Calculated properties

compound, space group, case, method, remark, result
Mg1 Rh1 Zr1, "P4/nmm, #129", -, TM, -, density of states N(E) averaged over approximately EF ± 0.4 eV 0.622 states/eV per atom
cobalt antimonate, "P-31m, #162", "(10-11) slab, 9.4 Å thick layer", r2SCAN, not the ground state, maximum local spin moment 2.733 μB
calcium nickel nitride, "P4_2/mmc, #131", "P_N, 1/8 substitution", LDA, doubtful: it includes the strain energy of another functional's geometry, energy of substitution 2.38 eV
NiAl4, I4/mmm, -, r2SCAN+rVV10, doubtful, density of states N(E) averaged over approximately EF ± 0.4 eV 0.367 states/eV per atom
cerium disulfide, "P4/nmm, #129", "(100) slab, 4.0 Å thick layer", BEEF-vdW, -, ionization potential (IP) 7.03 eV
Al5 Ni1 Rh6, "Cmmm, #65", "(010) slab, 6.3 Å thick layer", PBEsol, -, magnetization M 0.11 μB/atom
Ca3BiO6, R-3, "neutral Ca-on-Bi antisite (site 1 of 2), 40-atom cell, from the pure elements", PBEsol, doubtful: two programs disagree under PBEsol, E_form 2.31 eV
BaPtZnIn, R3m, -, MACE-MPA-0 (machine-learned potential), -, B0 52 GPa
Ag1 Cu1 La1, "C2/m, #12", "(110) slab, 7.7 Å thick layer", HSE06, doubtful: it includes the strain energy of another functional's geometry, γ_surf 1.13 J m-2
Ir1 K1 S2, "R-3m, #166", "(11-20) slab, 7.4 Å thick layer", mBEEF, doubtful: it includes the strain energy of another functional's geometry, γ_surf 0.80 J m-2
Ca1 S3 Sn2, "I4/mmm, #139", "(110) slab, 11.4 Å thick layer", r2SCAN+SOC, -, ionization potential (IP) 4.50 eV
Fe1 Ge1 Mg2 Rh4, "P4/mmm, #123", "neutral Rh_Mg (site 1 of 2), supercell of 32 atoms", v2-sregTM, -, density of states N(E) averaged over approximately EF ± 0.4 eV 0.402 states/eV per atom; spin polarisation of the electronic states near the Fermi level -8.41 %; net spin magnetic moment per cell 17.59 μB; maximum local spin moment 3.321 μB
Ir1 Rh1 Ti4, "P4/mmm, #123", "(110) slab, 8.6 Å thick layer", HSE06, doubtful: it includes the strain energy of another functional's geometry, γ_surf 2.38 J m-2
cinnabar (mercury sulfide), -, "Re_Hg, 1/12 substitution", rVV10, -, net spin magnetic moment per cell 1.011 μB; maximum local spin moment 0.785 μB
C6 Hf3 Nb1 Ta2, "P-1, #2", "neutral O_i, supercell of 24 atoms", PBEsol, -, density of states N(E) averaged over approximately EF ± 0.4 eV 0.261 states/eV per atom
Al2 Mg1, "Fddd, #70", "Ge_Al (next to 8 Al and 4 Mg), 1/16 substitution", r2SCAN+SOC, doubtful: it includes the strain energy of another functional's geometry, energy of substitution 0.22 eV